Simulation summary

We ran LDA (VWN) on LaRhNiGa2 (I-4m2) (on the lattice of SrRhNiGa2) and found that its calculated band-gap energy is 0.00 eV.
When NbPd₂ (Immm) (at 6 GPa) is calculated with DFT-LDA, the calculated band-gap energy is 0.00 eV.
We ran r²SCAN+SOC on hexagonal Pd2Ge (P-62m) (+3% biaxial strain in the (0001) plane) and found that its calculated band-gap energy is 0.00 eV.
When C₃Cr₂Ta₂ (C2/m) (+1% biaxial strain parallel to (010)) is calculated with DFT (PBEsol), the calculated band-gap energy is 0.00 eV.
We ran rSCAN on Al₂GaSb₃ (Immm) and found that its calculated band-gap energy is 0.00 eV.
When lead monoxide (Imm2) (-0.8% biaxial strain parallel to (001)) is calculated with B1WC, the calculated band-gap energy is 2.06 eV. Experimentally, unstrained PbO (α, P4/nmm) has a band gap of 1.96 eV (direct).
We ran HSE06 hybrid DFT on N₂Ti₃ (R3̄c) and found that its calculated band-gap energy is 0.00 eV.
We ran r²SCANh on GaIn₂N₅Y₂ (R3̄m) (-2.25% equibiaxial strain in (101̄0), other strain components zero) and found that its calculated band-gap energy is 2.71 eV.
When CaGe₂MgRh₂ (P3̄m1) is calculated with HSE06 hybrid DFT, the calculated band-gap energy is 0.00 eV.
We ran DFT-LDA on WMoIrAl (Pmmm) and found that its calculated band-gap energy is 0.00 eV.
When Sr2Au2GeSi (P4mm) (on the lattice of Sr2Rh2GeSi) is calculated with HISS, the calculated band-gap energy is 0.00 eV.
When Pd2B (I4/mcm) is calculated with r²SCAN+rVV10, the calculated band-gap energy is 0.00 eV.
We ran HSE06 hybrid DFT on BGaInP₃ (P6₃mc) (-1% biaxial strain parallel to (0001)) and found that its calculated band-gap energy is 0.72 eV.
When NiO₆Zn₅ (C2/m) (+3% shear, axes [100] and [010]) is calculated with r²SCAN+rVV10, the calculated band-gap energy is 1.37 eV.
We ran mTASK on AsBi₂Mg₄O₁₂P (Amm2) and found that its calculated band-gap energy is 5.39 eV.
When Ba₂CaS₄Sr (Cmmm) is calculated with RS-DDH, the calculated band-gap energy is 3.77 eV.
We ran evGW@r²SCAN on AuBr₄K₅ (C2/m) and found that its calculated band-gap energy is 6.35 eV.
When TiVNi2Si4 (P4/mmm) is calculated with r2SCAN meta-GGA, the calculated band-gap energy is 0.00 eV.
We ran AM05 on BeBr₂ClRb (Cmc2₁) and found that its calculated band-gap energy is 4.67 eV.
We ran r2SCAN meta-GGA on Mo₉NbW₂ (Immm) (+1.5% biaxial strain parallel to (010)) and found that its calculated band-gap energy is 0.00 eV.
When Au₂BeS₄Sn (I4̄) (using the BeAg₂SnS₄ cell parameters) is calculated with B1WC, the calculated band-gap energy is 0.90 eV.
We ran GW (G0W0@r²SCAN) on In3Ga2AlAs6 (C222) and found that its calculated band-gap energy is 0.94 eV.
When CoRu₅W₂ (I4/mmm) is calculated with HSE06 hybrid DFT, the calculated band-gap energy is 0.00 eV.
We ran HSE06 hybrid DFT on Al₃Pt (Pm3̄m) and found that its calculated band-gap energy is 0.00 eV.
We ran r2SCAN meta-GGA on Rh (Im-3m) and found that its calculated band-gap energy is 0.00 eV. Experiment gives Rh (phase not stated) a band gap of 0 eV (a metal, no gap).
We ran HSE06 hybrid DFT on Al₆BGaN₈ (F4̄3m) (at 6 GPa) and found that its calculated band-gap energy is 4.51 eV.
We ran HSE06 hybrid DFT on BGa₃In₂P₆ (Pmm2) and found that its calculated band-gap energy is 1.10 eV.
We ran HSEsol on In₄N₂PSb (P3m1) (-1% biaxial strain parallel to (0001)) and found that its calculated band-gap energy is 0.00 eV.
When BaCaZnTe3 (Cmcm) (+6.75% shear strain between [001] and [100]) is calculated with r2SCAN meta-GGA, the calculated band-gap energy is 1.63 eV.
When Al₂InN₄Sc (Cm) is calculated with HSE06 hybrid DFT, the calculated band-gap energy is 3.46 eV.
We ran WC on AgCoInPd (Pmmm) (using the PtPdAgIn cell parameters) and found that its calculated band-gap energy is 0.00 eV.
We ran DFT (PBEsol) on Mg2InRu3Ir3Sn3 (Imm2) and found that its calculated band-gap energy is 0.00 eV.